amorphous HfO2 with 6.7 OH per nm², reaction O-H* + MoO2Cl2 → O-MoO2Cl* + HCl at a full inhibitor layer of 3-hexyne (bound by hexyne + H* → C6H11*; 2.5 per nm²), less one molecule per cell,, 1.19 nm² cell by rev-vdW-DF2//r²SCAN+rVV10 (remark: not checked against measurements; one patch of a glass that a learned potential made) => final-state energy with products adsorbed, relative to reactants at infinite separation -0.99 eV, reaction energy between isolated reactants and isolated products -0.48 eV
bare copper(111), reaction C4H7O2* → C3H7* + CO2 at a full inhibitor layer of butanoic acid (bound by nPrCOOH → C4H7O2* + ½ H2; 6.1 per nm²), 1.48 nm² cell by transition-state theory on r²SCAN+rVV10 (remark: this method missed its lab check on layers' densities and losses; with estimated vibrations) => Arrhenius activation energy of the forward reaction at 250 °C 2.75 eV, log10 of the forward-reaction A-factor (in 1/s) at 250 °C 13.2, log10 of the forward rate constant in s⁻¹ at 250 °C -13.3, log10 of the rate constant of the reverse reaction in s⁻¹ at 250 °C 8.5
amorphous Si2N2O with 1.7 NH2, 3.4 OH and 3.4 NH per nm², reaction Ru(dmbd)(CO)3 → Ru(dmbd)(CO)2* + CO (Ru(dmbd)(CO)3 = tricarbonyl(2,3-dimethylbutadiene)ruthenium), 1.18 nm² cell by r²SCAN+rVV10 (remark: not checked against measurements; its edge-sharing tetrahedra may be unusually reactive; one patch of a glass that a learned potential made; the slab has a lower form) => final-state energy with products adsorbed, relative to reactants at infinite separation 0.61 eV, reaction energy between isolated reactants and isolated products 0.87 eV, desorption energy of the gaseous by-product 0.26 eV
bare TiN(100), reaction Ru(acac)2(CO)2 → C12H13O6Ru* + H* (by C-H scission, with the H going to the surface's N; Ru(acac)2(CO)2 = bis(acetylacetonato)dicarbonylruthenium), 1.78 nm² cell, gas at 10 Pa by transition-state theory on rev-vdW-DF2//r²SCAN+rVV10 (remark: this method missed its lab check on sticking probabilities) => log10 of the rate constant of the reverse reaction in s⁻¹ at 250 °C 8.3